{"formula": "tetragonal Ga2 N4 Si1 Zn1", "sg": "I-42m", "xc": "r2SCAN", "density [g/cm3]": 5.56, "decomposition energy (negative if stable) [meV/atom]": 11, "E_coh [eV/atom]": 4.67}
{"formula": "triclinic C4 O5 Ti1", "sg": "P1", "xc": "r²SCAN+rVV10", "mean atomic volume [A^3/atom]": 11.3}
{"formula": "rhombohedral C3 Li2 N6 Zr1", "sg": "R-3c", "xc": "PBEsol, harmonic", "lowest Γ-point optical phonon frequency (PBEsol, negative if imaginary) [cm^-1]": 11, "ω_max(Γ) (PBEsol, no NAC) [cm^-1]": 2243, "lowest phonon frequency at cell-doubling q-points (PBEsol, negative if imaginary) [cm^-1]": 9, "most negative phonon frequency (PBEsol, 0 if no imaginary modes) [cm^-1]": 0, "maximum phonon frequency (PBEsol) [cm^-1]": 2243, "centroid of the PBEsol phonon density of states [cm^-1]": 547}
{"formula": "LiTmO2", "sg": "Pnma", "xc": "r2SCAN", "density [g/cm3]": 7.36, "decomposition energy (negative if stable) [meV/atom]": -22}
{"formula": "cubic cesium sodium lanthanum bromide", "xc": "r²SCAN+rVV10", "min. optical phonon freq. [cm^-1]": -25, "highest phonon frequency [cm^-1]": 221}
{"formula": "orthorhombic osmium diphosphide", "sg": "Pnnm", "case": "temperature: 300", "xc": "Boltzmann equation in PET-MAD, on a structure that the potential relaxed and DFT didn't", "wave-like tunneling fraction of κL at 300 K from the Boltzmann transport equation with a machine learning potential [%]": 0.0, "proportion of heat-carrying phonon scattering due to 4-phonon interactions at 300 K (Peierls-Boltzmann equation, machine-learning force field) [%]": 2, "phonon mean-free-path at a normalised accumulated thermal conductivity of 0.5 at 300 K (Peierls–Boltzmann equation, ML interatomic potential) [nm]": 174.7}
{"formula": "monoclinic B1 K1 S3 Tl2", "sg": "Cm", "xc": "r2SCAN", "magnetization M [Bohr magnetons per atom]": 0.00}
{"formula": "orthorhombic Tm2UO6 (thulium uranium oxide)", "sg": "Immm", "xc": "r2SCAN", "remark": "4f moments left out", "magnetization M [Bohr magnetons per atom]": 0.00}
{"formula": "monoclinic FeRuP4 (iron ruthenium phosphide)", "sg": "P21/c", "xc": "r2SCAN", "mean atomic volume [A^3/atom]": 13.6}
{"formula": "tetragonal Cl1 I1 Rb1", "sg": "I4/mmm", "xc": "r²SCAN+rVV10", "E_f [eV/atom]": -1.51}
{"formula": "monoclinic potassium tungstate", "sg": "C2/m", "xc": "r²SCAN, of the electrons alone, at long wavelengths", "real part of the refractive index": 1.592, "linear birefringence": 0.008}
{"formula": "orthorhombic Ca7 Ge1 N6", "sg": "Pbcn", "xc": "r2SCAN", "calculated band gap [eV]": 2.24}
{"formula": "Li2Pt2H3", "sg": "Cmmm", "xc": "r2SCAN", "electrical resistivity at 300 K [micro-ohm cm]": 4.3}
{"formula": "monoclinic F2 O3 P4 Si2", "sg": "C2", "xc": "r²SCAN+rVV10", "E_f [eV/atom]": -1.98}
{"formula": "orthorhombic Cl1 I1 In2 O2", "sg": "Pmm2", "xc": "r²SCAN+rVV10, averaged at 300 K", "average hole effective mass [m0]": 0.56}
{"formula": "orthorhombic WNiB2 (tungsten nickel boride)", "sg": "Pmma", "xc": "r2SCAN", "density [g/cm3]": 11.79, "decomposition energy (negative if stable) [meV/atom]": 138, "density of states at the Fermi level [per eV per atom]": 0.31}
{"formula": "tetragonal BaSn4Te5 (barium tin telluride)", "sg": "I4/m", "xc": "r2SCAN", "E_f [eV/atom]": -0.59}
{"formula": "KTeO3", "sg": "Fm-3m", "xc": "r2SCAN", "magnetization M [Bohr magnetons per atom]": 0.00}
{"formula": "rhombohedral B2 Cs1 H8 Rb1", "sg": "R-3m", "xc": "HSE06", "calculated smallest direct gap [eV]": 7.01}
{"formula": "cubic Sr2AlVO6 (strontium aluminum vanadium oxide)", "sg": "Fm-3m", "xc": "r2SCAN", "density [g/cm3]": 5.30, "decomposition energy (negative if stable) [meV/atom]": 78, "E_coh [eV/atom]": 6.01}
{"formula": "cubic CdInBr3 (cadmium indium bromide)", "sg": "Pm-3m", "case": "gap: HSE06, wavelength: 589, thickness: 500", "xc": "r2SCAN", "calculated Kane energy EP of the lowest direct interband transition [eV]": 5.33}
{"formula": "tetragonal V2FeH2 (vanadium iron hydride)", "sg": "I4/mmm", "xc": "r2SCAN", "E_f [eV/atom]": -0.15}
{"formula": "hexagonal Sr2Hg2I (strontium mercury iodide)", "sg": "P63/mmc", "xc": "PBEsol", "magnetization M [Bohr magnetons per atom]": 0.00}
{"formula": "triclinic B7 Ca9 F2 Li5 O21", "sg": "P1", "xc": "r2SCAN", "E_f [eV/atom]": -3.03}